First-principles data

In2AlBi3 in Cm, #8 by HSE06 -> volume 28 Å3/atom
Nb4ZnC2S in P-6m2 by r2SCAN+SOC -> volume 14 Å3/atom
LiSnP in R-3m, #166 by PBEsol -> volume 20 Å3/atom
Be$_3$Zn$_3$SeTe$_5$ in P3m1, #156 by PET-MAD-S 1.6 (machine-learned potential) -> volume 25 Å3/atom
MnHgCl2 in C2/m, +0.8% biaxial strain in the (010) plane by r²SCAN -> volume 27 Å3/atom
ordered In$_{0.2}$Al$_{0.8}$P$_{0.6}$As$_{0.4}$ in Imm2, #44 by PBEsol -> volume 22 Å3/atom
BaLaCoS$_4$ in I4mm, #107 by mBEEF -> volume 23 Å3/atom
monoclinic SiAs, at 3 GPa by r2SCAN+D3(BJ)+SOC -> volume 21 Å3/atom